1. ordered Sn0.5Ge0.125Si0.375 (space group Amm2), aluminum substitutional on germanium (Al_Ge), 1 out of 4: r2SCAN lattice parameter along the a axis 4.274 Å, unit-cell parameter b 8.450 Å, unit-cell parameter c 12.21 Å, avg. dopant–NN distance (4 neighbors) 2.627 Å, atomic volume change ΔΩ/Ω_0 0.263 %
2. InTe-II, palladium substitutional on indium (Pd_In), 1 out of 27: r2SCAN lattice parameter along the a axis 6.205 Å, avg. dopant–NN distance (6 neighbors) 2.888 Å, atomic volume change ΔΩ/Ω_0 -1.576 %
3. Cu4 In1 Mg1 (space group F-43m), zinc substitutional on indium (Zn_In), 1 out of 4: r2SCAN lattice parameter along the a axis 6.953 Å, avg. dopant–NN distance (16 neighbors) 2.882 Å, atomic volume change ΔΩ/Ω_0 -1.400 %
4. As1 Ba1 Cu1 (space group P213): r2SCAN lattice parameter along the a axis 6.705 Å